DFT results

formula & case & method & remark & result \\
\hline
clean 2×1-reconstructed Si(001) surface with one As atom at the nearest like surface site to which the reaction site is not bonded & reaction SiH3CH3(g) → SiH2CH3* + H* (dissociative adsorption) at the two atoms of one dimer (bare Si and bare Si), A = 2.36 nm² per surface cell & HSE06-D3(BJ)//r2SCAN+rVV10 & r2SCAN+rVV10 missed its lab check on barriers & E$_a$ from the adsorbed state 0.26 eV; E$_{TS}$ relative to separated reactants -0.38 eV; reverse barrier 2.09 eV \\
hydroxylated α-cristobalite SiO$_2$(101) surface with a single-silanol density of 4.9 OH/nm² & etch step (*NH)3SiF + HF(g) → (*NH)2SiF2 + *NH2 (HF breaking the Si-N back bond; NH in place of three of the site's O neighbours), surface area of 1.63 nm² per cell & r2SCAN+rVV10 & this method missed its lab check on barriers & E$_a$ from the adsorbed state 1.07 eV; transition state energy with respect to the separated reactants 0.39 eV; reverse barrier 1.00 eV \\
Ge(001)-(2×1):H surface, apart from the reacting sites & reaction C2H4(g) → C2H4* (addition to dangling bonds; one C atom bonds to each site) at the two atoms of one dimer (bare Ge and bare Ge), A = 2.56 nm² per surface cell & HSE06-D3(BJ)//r2SCAN+rVV10 & r2SCAN+rVV10 missed its lab check on barriers & E$_a$ from the adsorbed state 0.32 eV; E$_{TS}$ relative to separated reactants -0.37 eV; reverse barrier 1.23 eV \\
amorphous MoO$_3$, OH coverage 4.1 nm⁻² (native MoOx model) & reaction O-H* + Mo(NtBu)2(NMe2)2 → O-Mo(NtBu)(NHtBu)(NMe2)2* (Mo(NtBu)2(NMe2)2 = bis(tert-butylimido)bis(dimethylamido)molybdenum), A = 1.46 nm² per cell & optB88-vdW//r2SCAN+rVV10 & r2SCAN+rVV10 missed its lab check on barriers; a lower path may exist; an electron probably moves on adsorption; its electronic state is in doubt; one patch of a glass that a learned potential made; the adsorbed molecule is an ion & activation barrier relative to the adsorbed state 0.39 eV \\
hydroxylated monoclinic HfO$_2$($\bar{1}$11) with 2.3 terminal and 2.3 bridging OH/nm² & reaction (O)2Hf(NMe2)2* + H2O → (O)2Hf(NMe2)(OH)* + HNMe2 (co-reactant's ligand exchange; following O-H* + Hf(NMe2)4 → O-Hf(NMe2)3* + HNMe2 and then O-H* + O-Hf(NMe2)3* → (O)2Hf(NMe2)2* + HNMe2; the grafted Hf is bonded to four O of the surface), A = 1.31 nm² per surface cell & r2SCAN+rVV10 & this method missed its lab check on barriers; the barrier may be largely the molecule's release from another site & E$_a$ from the adsorbed state 0.83 eV; E$_{TS}$ relative to separated reactants -0.73 eV; reverse reaction barrier relative to the adsorbed product state 1.01 eV; E$_a$,overall incl. desorption (largest energy increase from any state to a later one) 1.25 eV \\
(111) surface of silicon with one H atop every top-layer Si atom & etch step (*Si)SiCl3 → *SiCl + SiCl2(g) (SiCl2 leaving), surface area of 1.15 nm² per cell & HSE06-D3(BJ)//r2SCAN+rVV10 & r2SCAN+rVV10 missed its lab check on barriers & activation energy 1.93 eV; activation energy of the reverse reaction, measured from the adsorbed products 0.21 eV; E$_a$,overall (largest rise from any state to a later one, incl. desorption) 2.14 eV \\
clean Si0.5Ge0.5(001)-2×1 & reaction AsH3(g) → AsH2* + H* (dissociative adsorption) at the two atoms of one dimer (bare Si and bare Si), 2.46 nm² cell & rev-vdW-DF2//r2SCAN+rVV10 & r2SCAN+rVV10 missed its lab check on barriers; one random arrangement of the alloy & E$_a$ from the adsorbed state 0.70 eV; E$_{TS}$ relative to separated reactants -0.19 eV; reverse barrier 1.97 eV \\
bare silicon (001) wafer surface, 2×1 reconstructed & reaction SiH3CH3(g) → SiH2CH3* + H* (dissociative adsorption; SiH2CH3 goes to the Si atom and H to the Ga atom) at the two atoms of one dimer (bare Si and bare Ga), A = 2.36 nm² per surface cell & rev-vdW-DF2//r2SCAN+rVV10 & r2SCAN+rVV10 missed its lab check on barriers; a lower path may exist & E$_a$ from the adsorbed state 0.72 eV; E$_{TS}$ relative to separated reactants 0.24 eV; reverse barrier 1.47 eV; overall reaction barrier, maximum energy rise from any state to a subsequent state 0.72 eV \\
amorphous Al$_2$O$_3$ surface with 7.2 OH nm⁻² & etch step *Al + *OH + HCl(g) → *Al-Cl + H2O(g) (HCl turning OH into H2O), surface area of 1.11 nm² per cell & rev-vdW-DF2//r2SCAN+rVV10 & not checked against measurements; a higher saddle may lie on the way; one patch of a glass that a learned potential made; the saddle covers only a later part of the step; the surface is metastable, as it has a lower form & energy barrier from the start of the reaction path 0.32 eV; transition state energy with respect to the separated reactants -0.42 eV; E$_a$,overall (largest rise from any state to a later one, incl. desorption) 0.33 eV \\
amorphous Si3N4 with 4.3 NH2 and 4.3 NH per nm² & etch step (*N)2SiF2 + H2O(g) → (*N)SiF2(OH) + *NH (H2O breaking the Si-N back bond; once the site has reacted with 1 HF; the site also has a dative bond to *NH), at the Si that starts bonded to F at 1.64, F at 1.68, N at 1.86, N at 1.96 and N at 1.97 Å, whose 1.96 Å bond breaks, 1.16 nm² cell & r2SCAN+rVV10 & this method missed its lab check on barriers; a barrierless path may exist; a higher saddle may lie on the way; its edge-sharing tetrahedra may be unusually reactive; one patch of a glass that a learned potential made; one site of one small amorphous model; the saddle covers only a later part of the step; the surface is metastable, as it has a lower form & E$_a$ (from the adsorbed state) 1.14 eV; TS energy relative to isolated reactants 0.39 eV \\
a-TiO$_2$ with a surface OH coverage of 4.1 per nm² & reaction Ru(EtCp)2 → Ru(EtCp)* + EtCp* (Ru(EtCp)2 = bis(ethylcyclopentadienyl)ruthenium), A = 1.46 nm² per cell & HSE06-D3(BJ)//r2SCAN+rVV10 & r2SCAN+rVV10 missed its lab check on barriers; a higher saddle may lie on the way; one patch of a glass that a learned potential made; the saddle covers only part of the step; the saddle may be that of another motion & activation barrier relative to the adsorbed state 3.41 eV; E$_{TS}$ relative to the separated reactants 1.93 eV \\
otherwise H-covered 4H-SiC(11-20) & reaction CH3* → CH2* + H* (decomposition of an adsorbed fragment; the group's H moves to a surface C atom that is bonded to its site) at two bonded surface atoms (Si-CH3 and bare C), 1.07 nm² cell & ωB97M-V//r2SCAN+rVV10 & r2SCAN+rVV10 missed its lab check on barriers & activation energy 2.02 eV; reverse barrier 2.05 eV \\
Cu (111), bare & reaction TaCl5 → TaCl4* + Cl*, A = 0.88 nm² per cell & r2SCAN+rVV10 & this method missed its lab check on barriers & activation barrier relative to the adsorbed state 0.20 eV; E$_{TS}$ relative to the separated reactants -1.41 eV \\
clean m-ZrO$_2$($\bar{1}$11) & etch step NF3(g) → 2 F (each on 1 Zr) + F (on 2 Zr) + N (on 1 O), which forms NO, where the NO is held as a cation (NF3 breaking its N-F bond), surface area of 1.33 nm² per cell & HSE06-D3(BJ)//r2SCAN+rVV10 & not checked against measurements & E$_a$ from the adsorbed state 0.63 eV; transition state energy with respect to the separated reactants 0.25 eV; reverse barrier 5.36 eV; overall activation energy, taken as the largest climb from any state to a later one 0.63 eV \\
biaxially strained (+1.5%) clean Si(001)-(2×1) & reaction In (second layer) + Si (top layer) → In (top layer) + Si (second layer) (direct exchange between the top two layers; the two bonded atoms swap places directly, with no adatom or vacancy to help), A = 2.44 nm² per surface cell & HSE06-D3(BJ)//r2SCAN+rVV10 & not checked against measurements & activation energy 1.34 eV; reverse barrier 1.99 eV \\
a-Ta$_2$O$_5$ with a surface OH coverage of 4.7 per nm² & reaction C3H9OSi* + H* → C3H10OSi at a full inhibitor layer of (dimethylamino)trimethylsilane (bound by SiMe3(NMe2) + H* → SiC3H9* + C2H7N; 3.9 per nm²), A = 1.27 nm² per cell & ωB97M-V//r2SCAN+rVV10 & r2SCAN+rVV10 missed its lab check on layers' densities and losses; one patch of a glass that a learned potential made; the slab has a lower form & activation barrier 1.35 eV; ΔE$_{rxn}$ (adsorbed products) 0.67 eV; reaction energy to the separated products 1.83 eV; by-product desorption energy 1.16 eV \\